Compound, Case, Method, Remark, Result
c-elemental silicon, "Si-Bi pair (Si_i–Bi_Si), charge 0, spin 1/2, about Cs symmetry, nucleus: Si with 3 Si at 2.29 to 2.34 Å and 1 Bi at 2.53 Å, part of the defect, 2.53 Å from the atom with the most spin", DFT-HSE06, the isotropic part lacks core polarization, Fermi-contact hyperfine coupling a for silicon-29 7.81 MHz; A_dip(²⁹Si) (A∥ = A_iso + 2A_dip) -1.29 MHz
Al(C2H5)3 adsorbed on Al-terminated Al3Ta(110) precovered with 17.2 Al per nm², 1.4 nm² cell, rev-vdW-DF2, this method missed its lab check on clean surfaces; an adsorbed state may be short-lived; it may split as it lands, change in adsorption energy relative to the clean surface (positive = weaker binding) 0.46 eV
gaseous MnCp(CO)(N2), name: carbonyl(cyclopentadienyl)(dinitrogen)manganese, binary-encounter-Bethe (BEB) theory on G0W0 levels//ωB97X-D3(BJ), not checked against measurements; a ground state's spin is unsure, total electron ionization (EI) cross-section maximum 22.5 Å²; E(σ_max) for electron-impact ionization 82 eV
the reaction Mo(CO)2* → Mo(CO)* + CO* on Mo(110) precovered with 11.6 C per nm², 1.12 nm² cell, harmonic transition-state theory on r2SCAN+rVV10//rev-vdW-DF2, the same calculation in rev-vdW-DF2 missed its lab check on clean surfaces' barriers; the surface itself rearranges; the layer rearranges into a lower form than its reference; the layer has a lower arrangement that the search missed; counts from the reactant's rearranged layer; the search may have missed a lower arrangement of the layer; may include a further rebuilding of the surface, "log10 kf(200 °C) in s⁻¹ -2.6; log10 kf(300 °C) in s⁻¹ 0.1; log10 kf(400 °C) in s⁻¹ 2.1; lg(k_rev/s⁻¹) at 300 °C, site-normalised, unit coverages 2.6"
transition state of the gas-phase protolysis Co(EtCp)2 + N2H4 → Co(NH2NH)(EtCp) + EtCpH, doublet path; EtCpH: 1-ethylcyclopentadiene, ωB97X-D3(BJ), -, d(Co–C) of the breaking bond 2.19 angstrom; Mayer bond index of the breaking Co···C bond 0.77; d(H–N) of the breaking bond 1.61 angstrom; Mayer bond index of the breaking H···N bond 0.18; Co···N separation in the nascent bond 1.89 angstrom; MBO of the forming Co–N bond 0.85
wurtzite aluminium nitride, "Zr-S pair (Zr_Al–S_N), charge +1, spin 1/2, about Cs symmetry, nucleus: N with 3 Al at 1.85 to 1.87 Å and 1 Zr at 2.13 Å, 2.13 Å from the atom with the most spin", DFT-HSE06, -, principal component of A(¹⁴N) with the smallest absolute value -3.04 MHz; ¹⁴N A-tensor eigenvalue of intermediate magnitude -3.21 MHz; ¹⁴N HFC tensor principal value of greatest magnitude 3.66 MHz; core-polarization contribution to the ¹⁴N isotropic hyperfine coupling constant -1.44 MHz
N-decorated O vacancy near the interface of amorphous HfO2 on amorphous InGa3Zn2O8, 0.2 Å into the amorphous HfO2 from interface 1, DFT-HSE06, one site in one model; this method missed its lab check, "isotropic N-14 hyperfine coupling constant of the atom with the largest spin density, charge state +4 31.5 MHz"
amorphous InGaZnO_x (In/Ga/Zn molar ratio 3/1/1), "O atom (neighbours Zn at 2.18 Å (which has 5 O), In at 2.18 Å (5 O), In at 2.19 Å (6 O), In at 2.41 Å (5 O); 3.36 Å from the defect) at an O vacancy with one H 2.8 Å away (charge -1; as H on metal; the missing O was bonded to 3 In and 1 Ga; the metals nearest to the vacant site are Ga at 1.4 Å, In at 2.0 Å, In at 2.5 Å, In at 3.6 Å and Ga at 3.9 Å)", DFT-r2SCAN, "not checked against measurements; a learned potential made the glass; metals trap two of the electrons, and in HSE06 such forms are almost never as stable as charge +1; without the cell's charged background, about 0.2 eV higher per unit of positive charge; with the core hole its sign may differ", "initial-state contribution to the O 1s binding energy shift from the average over O atoms in the defect-free film 0.07 eV; O 1s BE shift (initial state only, same atom, defective minus pristine) 0.46 eV"